| Compound | Symmetry | Case | Theory | Remark | eQV_zz/h at the ⁵³Cr nucleus [MHz] |
|---|---|---|---|---|---|
| diamond cubic Si | Fd-3m | Zn on Si's site next to interstitial Cr, charge +1, spin 3/2, about C3v symmetry, nucleus: Cr with 1 Zn at 2.45 Å and 9 Si at 2.57 to 2.87 Å, part of the defect and with the most spin | DD-PBE0 on HSE06 geometries | not checked against measurements; may be spin-contaminated | 1.74 |